Calculated properties

* SnThRb2S4 (P2/m, no. 10), neutral vacancy on the sulfur sublattice (next to 1 Sn and 2 Th), 32-atom supercell: rMS-RPBEl calculated energy separation between the highest filled and lowest empty states 0.829 eV
* In2Na2SiS6 (Cc, no. 9), aluminum replacing silicon, substitution level 1/4: HISS calculated energy separation between the highest filled and lowest empty states 2.104 eV, cell spin magnetic moment 1 μ_B, largest local spin magnetic moment μ_spin 0.364 μ_B
* In4CuAg3Te8 (P-4, no. 81): LDA calculated energy separation between the highest filled and lowest empty states 0.044 eV
* kesterite SnZnCu2Se4 (I-4, no. 82): HSE06 calculated energy separation between the highest filled and lowest empty states 0.802 eV
* Bi2Sb2S3Te3 (C2/m, no. 12): HSE06+D3(BJ) (remark: doubtful: the k-points may have missed a band edge, or a crossing of bands) calculated energy separation between the highest filled and lowest empty states 0.166 eV
* Hg2MgTe3 (Imm2, no. 44), gallium replacing magnesium, substitution level 1/5: PBEsol calculated energy separation between the highest filled and lowest empty states 0.000 eV
* Ba2GeNAs (P21/m, no. 11), neutral vacancy on the barium sublattice (3-fold site), 40-atom supercell: HSE06 calculated energy separation between the highest filled and lowest empty states 0.000 eV
* ordered SnS1.6Se0.4 (P-3m1, no. 164), bromine replacing sulfur (site 3 of 4), substitution level 1/24: HSE06+D3(BJ) calculated energy separation between the highest filled and lowest empty states 0.000 eV
* CuC2N3 (Cmcm, no. 63), palladium replacing copper, substitution level 1/6: GW (G0W0@r²SCAN) calculated energy separation between the highest filled and lowest empty states 1.496 eV
* InGa5As3Sb3 (Pm), Cd substituting for Ga (site 5 of 5), 1 in 10: PBEsol calculated energy separation between the highest filled and lowest empty states 0.000 eV
* MnMg3N3 (P3, no. 143), neutral vacancy on the manganese sublattice, 42-atom supercell: HSE06 calculated energy separation between the highest filled and lowest empty states 0.911 eV, cell spin magnetic moment 1 μ_B, largest local spin magnetic moment μ_spin 2.048 μ_B
* ordered Sn0.0625Ge0.75Si0.1875 (P3m1, no. 156), neutral vacancy on the germanium sublattice (site 5 of 12), 64-atom supercell: r2SCAN calculated energy separation between the highest filled and lowest empty states 0.000 eV